DFT results

Task: estimate the r²SCAN result for rhombohedral KCd(NO2)3 (space group R3).
Answer: 3p orbital population per K atom (occupied states) 6.0, occupied K 3p band center relative to the valence band maximum -12.61 eV, 4d orbital population per Cd atom (occupied states) 10, occupied Cd 4d band center relative to the valence band maximum -6.88 eV, 2p orbital population per N atom (occupied states) 2.6 and occupied N 2p band center relative to the valence band maximum -6.76 eV